With r2SCAN, we obtain for CaZn3 (Pnma) a states at the Fermi level of 0.42 per eV per atom.

Calculations on CaPdSn (P-62m) with r2SCAN yield a states at the Fermi level of 0.43 per eV per atom.

Calculations on Ti2GaAl6 (C2/m) with r2SCAN yield a states at the Fermi level of 0.34 per eV per atom.

Calculations on K2Ni12As7 (P-6) with r2SCAN yield a states at the Fermi level of 0.61 per eV per atom.

Calculations on Y5Au2Bi (I4/mcm) with r2SCAN yield a states at the Fermi level of 0.87 per eV per atom.

Calculations on La8AuSn2 (C2/m) with r2SCAN yield a states at the Fermi level of 1.01 per eV per atom.

With r2SCAN, we obtain for Mg2Pd8Bi (Immm) a states at the Fermi level of 0.33 per eV per atom.

Calculations on TlSr(CO3)2 (C2/c) with r2SCAN yield a states at the Fermi level of 0.11 per eV per atom.